First-principles data

Within DFT (r2SCAN), the Σ5 (430)/(100)[001] asymmetric tilt grain boundary in diamond-cubic Si is found to have a closest Si-Si contact distance of 2.31 Å.